Computed values

When PtMoW<sub>2</sub> (P4/mmm) is calculated with SOGGA (remark: doubtful), the average Fermi velocity is 5.990 10⁵ m/s.
We ran GGA-PBEsol on PtBi<sub>2</sub> (Fm-3m) (remark: doubtful) and found that its average Fermi velocity is 8.021 10⁵ m/s.
When KErTe2 (R-3m) is calculated with GGA-PBEsol, the average Fermi velocity is 0.540 10⁵ m/s, the spin polarisation in the vicinity of the Fermi level is -86.78 % and the largest on-site spin moment is 2.659 μ_B.
When Ag2SbTe (P-6m2) is calculated with LDA (VWN) (remark: doubtful), the average Fermi velocity is 7.663 10⁵ m/s.
When PtSb2 (Fm-3m) is calculated with HSE (remark: doubtful), the average Fermi velocity is 7.376 10⁵ m/s.
We ran DFT-LDA on SnAlLa (P-6m2) (remark: doubtful) and found that its average Fermi velocity is 3.559 10⁵ m/s.
We ran HSE on Sn<sub>3</sub>In (I4/mmm) and found that its average Fermi velocity is 13.36 10⁵ m/s.
When PdHf (P4/nmm) is calculated with r2SCAN+SOC (remark: doubtful), the average Fermi velocity is 2.662 10⁵ m/s.
We ran rev-vdW-DF2 on molybdenum disilicide (MoSi<sub>2</sub>) (P4/mmm) (remark: doubtful) and found that its average Fermi velocity is 6.212 10⁵ m/s.
When GaCuNi<sub>2</sub> (P4/mmm) is calculated with WC (remark: doubtful), the average Fermi velocity is 3.838 10⁵ m/s.
When L12 Cu<sub>3</sub>Pd is calculated with WC (remark: doubtful), the average Fermi velocity is 6.163 10⁵ m/s.
When Ga<sub>2</sub>AgMo (P4/mmm) is calculated with DFT-LDA (remark: doubtful), the average Fermi velocity is 4.383 10⁵ m/s.
We ran HSE on zirconium monosulfide (ZrS) (P4/nmm) (remark: doubtful) and found that its average Fermi velocity is 6.225 10⁵ m/s.
When BaCaAu2 (P4/mmm) is calculated with GGA-PBEsol (remark: doubtful), the average Fermi velocity is 4.831 10⁵ m/s.
We ran r²SCAN on GaCoBa<sub>2</sub> (R3m) (uniaxial strain ∥ [11-20]: +1%) (remark: doubtful) and found that its average Fermi velocity is 1.937 10⁵ m/s.
We ran GGA-PBEsol on LuMg<sub>2</sub>Sr (P4/mmm) (remark: doubtful) and found that its average Fermi velocity is 2.804 10⁵ m/s.